Simulation summary

Formula & Symmetry & System & Method & Remark & Result \\
\hline
diamond-cubic Ge & Fd-3m & Gd on Ge's site, with the pure elements as reservoirs & hybrid DFT (HSE06) & an unsure finite-size correction; not converged with the cell's size; the guest's 4f shell is frozen; not checked against measurements & formation energy at the VBM for charge state +1 1.61 eV; formation energy at the VBM for charge state 0 1.65 eV \\
GeSi3 & P-4m2 & Ru on Si's site, an ordered alloy, on the 1c site with 4 Si neighbours at a mean 2.36 Å, in the growth that favours it most, with chemical potentials relative to the elements of -1.7 eV for Ru and 0 eV for Si & r2SCAN with HSE06 band edges & not checked against measurements & formation energy at the VBM for charge state 0 2.50 eV; formation energy at the VBM for charge state -1 3.57 eV; formation energy at the VBM for charge state -2 4.91 eV; ΔH_f (E_F = E_VBM + E_g/2) 2.50 eV \\